harmonic transition-state theory on RPBE//rev-vdW-DF2 predicts that the surface reaction H2O_ads → OH_ads + H_ads on Mo(110) with 15.2 × 10¹⁴ cm⁻² of preadsorbed O (in-plane cell area 1.12 nm²) (remark: the surface itself rearranges; the barrier may be too high, as the path starts above the reactants' lowest state; the layer rearranges into a higher form than its reference, and a lower one may exist) has a log10 of the forward rate constant in s⁻¹ (200 °C) of -29.3, a log10 of the forward rate constant in s⁻¹ (300 °C) of -22.1, a log10 of the forward rate constant in s⁻¹ (400 °C) of -17.0 and a log10 of the backward rate constant in s⁻¹ (300 °C, per site at unit coverages) of -13.4.
harmonic transition-state theory on RPBE//rev-vdW-DF2 gives the reaction CH2C(CH)CH2* → CH2C(C)CH2* + H* on Ru(10-11) a log10 of the forward rate constant in s⁻¹ (200 °C) of 11.6, a log10 of the forward rate constant in s⁻¹ (300 °C) of 11.9, a log10 of the forward rate constant in s⁻¹ (400 °C) of 12.1 and a log10 of the backward rate constant in s⁻¹ (300 °C, per site at unit coverages) of 5.9.